We ran HSE06 on Sr2MnSO6 (space group Fm-3m) (remark: not the ground state) and found that its average electron effective mass is 0.38 m_0.

When MgCdZn2Te4 (space group Amm2) is calculated with PBEsol, the average electron effective mass is 0.11 m_0.

We ran TASK on ordered Ge0.5Sn0.5Te0.5Se0.5 (space group Cm, No. 8) and found that its average electron effective mass is 0.19 m_0.

We ran r2SCAN on ordered Mg0.5Zn0.5PtO3 (space group R3, No. 146) and found that its average electron effective mass is 1.32 m_0.

We ran MS2 on ordered Cd0.2Zn0.8S0.8Se0.2 (space group I-4m2, No. 119) and found that its average electron effective mass is 0.17 m_0.

When VCoSi (space group F-43m) is calculated with r2SCAN, the average electron effective mass is 0.38 m_0.

When BiMg2Rb2Sb (space group P4mm, No. 99) is calculated with HSE06, the average electron effective mass is 0.12 m_0.

When Cd2GeSe4 (space group I-4, No. 82) is calculated with r2SCAN, the average electron effective mass is 0.15 m_0.

We ran optB88-vdW on CaPbSe2 (space group R-3m) and found that its average electron effective mass is 0.21 m_0.

We ran r2SCAN on ordered In0.2Al0.8P (space group I-4, No. 82) (remark: doubtful) and found that its average electron effective mass is 0.33 m_0.

When N3Na (space group I4/mcm, No. 140) is calculated with LDA, the average electron effective mass is 0.93 m_0.

When KYF4 (space group P4/mmm) is calculated with r2SCAN, the average electron effective mass is 0.70 m_0.

When Br2ISc (space group Cmcm, No. 63) is calculated with r2SCAN, the average electron effective mass is 0.95 m_0.

When BiIn3Se6 (space group Pm, No. 6) is calculated with rVV10, the average electron effective mass is 0.16 m_0.

When double perovskite Br6Cs2LuNa is calculated with N12, the average electron effective mass is 0.32 m_0.

When Ba3P2O2Se6 (space group P-3m1) is calculated with r2SCAN, the average electron effective mass is 0.41 m_0.

When CaGeSeTe (space group P2/m, No. 10) is calculated with GLLB-SC, the average electron effective mass is 0.26 m_0.

When GaKTe2 (space group I4/mcm, No. 140) is calculated with r2SCAN, the average electron effective mass is 0.29 m_0.

We ran SG4 on O4PtTi (space group I41md, No. 109) and found that its average electron effective mass is 0.94 m_0.

We ran LDA on ordered Sn0.25Ge0.25Si0.5O2 (space group Immm, No. 71) and found that its average electron effective mass is 0.33 m_0.

When BrI5K2LiSc (space group Cm, No. 8) is calculated with r2SCAN (remark: doubtful), the average electron effective mass is 2.08 m_0.

When BrCl3CsMgRb (space group I4mm, No. 107) is calculated with r2SCAN, the average electron effective mass is 0.40 m_0.

When CaCu2S4Si (space group I-42m, No. 121) is calculated with mBJ, the average electron effective mass is 0.96 m_0.

We ran r2SCAN+D3(BJ) on RbAcSeTe (space group R3m) and found that its average electron effective mass is 0.54 m_0.

When ordered AgGaSe0.5S0.5Te (space group P1, No. 1) is calculated with PBEsol, the average electron effective mass is 0.06 m_0.

We ran AM05 on BaLaNaS3 (space group Cmcm, No. 63) and found that its average electron effective mass is 0.64 m_0.

We ran PBEsol on AsCNaO (space group R-3, No. 148) and found that its average electron effective mass is 0.57 m_0.

When Ba3Ca2S6Sn (space group C2, No. 5) is calculated with GAM (remark: doubtful), the average electron effective mass is 0.56 m_0.

We ran r2SCAN on ordered Ba0.25Ca0.75Se (space group Pm-3m, No. 221) and found that its average electron effective mass is 0.42 m_0.

We ran PBEsol on Ba2C2Te (space group C2/m) (remark: doubtful) and found that its average electron effective mass is 0.50 m_0.

When Ba2La2O2Se3 (space group C2/m, No. 12) is calculated with r2SCAN+D3(BJ)-ATM, the average electron effective mass is 0.67 m_0.

We ran AK13 on BaGa2O4 (space group Ama2, No. 40) and found that its average electron effective mass is 0.51 m_0.